r2SCAN+rVV10 predicts that GeIn4STe6 in No. 164 (on the lattice of GeAs4STe6) (remark: without LO-TO splitting) has a highest zone-center phonon frequency of 215 cm⁻¹. HSE06 gives PtMo2Ti3 in No. 123 (at 4 GPa) (remark: without LO-TO splitting) a highest zone-center phonon frequency of 306 cm⁻¹. PBEsol gives ordered Cd0.25Mg0.75O in No. 115 (remark: without LO-TO splitting) a highest zone-center phonon frequency of 612 cm⁻¹. PET-OMAD-S (machine-learned potential) gives ordered Cd0.25Zn0.75Se in No. 160 (at 3 GPa) (remark: without LO-TO splitting) a highest zone-center phonon frequency of 250 cm⁻¹. r²SCAN predicts that GaIn2Y2N5 in No. 166 (-2.25% biaxial strain in the (10-10) plane) (remark: without LO-TO splitting) has a highest zone-center phonon frequency of 620 cm⁻¹. r²SCAN predicts that CsIF6 in No. 148 (-2% biaxial strain in the (10-10) plane) (remark: without LO-TO splitting) has a highest zone-center phonon frequency of 566 cm⁻¹. PBEsol gives ordered Sc3Si0.5Ge0.5C in No. 225 (+1.6% biaxial strain in the (001) plane, other dimensions held) (remark: without LO-TO splitting) a highest zone-center phonon frequency of 591 cm⁻¹. MACE-MPA-0 (machine-learned potential) predicts that BeHgGe2P4 in I-4 (remark: without LO-TO splitting) has a highest zone-center phonon frequency of 495 cm⁻¹.